Simulation summary

crystal, space group, system, theory, remark, isotropic hyperfine parameter a for ²⁷Al [MHz], ²⁷Al dipolar hyperfine coupling b (A∥ = a_iso + 2b) [MHz]
α-Al2O3, "R-3c, No. 167", "calcium incorporated on the aluminum sublattice paired with a hydrogen interstitial, charge +2, spin 1, about C1 symmetry, nucleus: Al with 6 O at 1.80 to 2.12 Å, 5.85 Å from the atom with the most spin", r2SCAN on HSE06 geometries, the isotropic part lacks core polarization, -9.20, 0.19
w-AlN, -, "antimony incorporated on the nitrogen sublattice, charge +2, spin 1, about Cs symmetry, nucleus: Al with 3 N at 1.83 to 1.86 Å and 1 Sb at 2.48 Å, 2.48 Å from the atom with the most spin, mean of 2 alike", PBEsol on HSE06 geometries, the isotropic part lacks core polarization, 4.25, 5.20